gaseous RhCp(CO)(thf), name: carbonyl(cyclopentadienyl)(tetrahydrofuran)rhodium by ωB97M-V//ωB97X-D3(BJ) -> Rh 4d weight in the excess-electron MO of the fragmented anion 46 %, C 2p weight in the excess-electron MO of the fragmented anion 28 %, Rh 5s weight in the excess-electron MO of the fragmented anion 17 %, ⟨r²⟩^(1/2) of the extra electron's orbital in the dissociated anion 1.9 Å